r²SCAN run on CdS(10-10)–RuAl interface finished: interface energy = 0.85 J/m²
r²SCAN run on AlGaN2(10-10)–CaBi2 interface finished: interface energy = 0.50 J/m²
r²SCAN run on TiIr3 on 4H-SiC(000-1) finished: interface energy = 1.09 J/m²
r²SCAN run on NbH2 on GaN(0001) finished: interface energy = -0.30 J/m²